Crystal; Symmetry; System; Theory; Remark; Result
ZrW2O8; -; N substituting for O (1-fold site) in a sheet, 1 in 24; GGA-PBEsol; -; "net μ_spin per cell 1 μ_B; maximum spin magnetic moment on a single atom 0.555 μ_B"
Hf5PtZn4; P4/mmm; aluminum substitutional on zinc (Al_Zn) (next to 8 Hf, 1 Pt and 5 Zn), on 1 of 16 sublattice sites; r²SCAN; -; substitution energy E_sub -0.1 eV
Al2SiTe; I-42d; -; mBEEF; doubtful; electron band mass 0.37 m_e
Nb2MoZn; P4/mmm; hafnium substitutional on niobium (Hf_Nb), on 1 of 16 sublattice sites; GGA-PBEsol; -; substitution energy E_sub -0.3 eV
Fe6BSiGe; P-6; -; PBEsol+DMFT; -; "maximum dynamically screened moment of a d shell in the paramagnetic state 1.512 μ_B; largest equal-time local magnetic moment of any d shell 2.136 μ_B; quasi-particle mass in units of the bare band mass 3.447"
Y2RuAgC; P4/mmm; tantalum substitutional on yttrium (Ta_Y), on 1 of 12 sublattice sites; HSE03; -; N(E) within ~0.4 eV of EF 0.366 states/eV per atom
RuAl6Si2; P-62m; -; WC; doubtful: it includes the strain energy of another functional's geometry; ΔHf -0.2 eV atom⁻¹
La2RuCo3; P6_3/mmc; silver substitutional on ruthenium (Ag_Ru), on 1 of 6 sublattice sites; vdW-DF2; -; N(E) within ~0.4 eV of EF 1.625 states/eV per atom
MgZnS2; P-4m2; neutral interstitial helium atom (He_i), 32-atom simulation cell, +1.5% equibiaxial strain parallel to (001); GW (G0W0@r2SCAN); -; "calculated largest energy gap near the Fermi level 4.174 eV; calculated electronic gap between occupied and empty levels 4.174 eV"
Fe6CoPt; Pmmm; Au substituting for Pt, 1 in 4; PET-OMat-S (machine-learned potential); -; substitution energy E_sub 1.1 eV
Sn2Pb3STe4; Imm2; -; mBJ; -; "harmonic mean of the directional hole effective masses 0.147 m_e; median of the optical transition energies 2.254 eV"
Ag2Au2AsF; Fdd2; -; GGA-PBEsol; -; V/N 18 A^3/atom
Na2CaP2O7; P-1; neutral sodium-site vacancy (V_Na) (4-fold site), 48-atom host supercell; HSE; -; "calculated largest energy gap near the Fermi level 6.497 eV; calculated electronic gap between occupied and empty levels 0.059 eV; net μ_spin per cell 1 μ_B; maximum spin magnetic moment on a single atom 0.161 μ_B"
Cu5Si; P-62m; -; GGA-PBEsol; -; N(E) within ~0.2 eV of EF 0.321 states/eV per atom
CoNiCu5; C2/c; -; HISS; -; calculated band gap 0.0 eV
Lu2In4C3At6; C2/m; -; PET-MAD-S 1.6 (machine-learned potential); doubtful: it includes the strain energy of another functional's geometry; ΔH_mix relative to Lu2CAt2 (P-3m1) and In2CAt2 (P-3m1) -5.084 meV/atom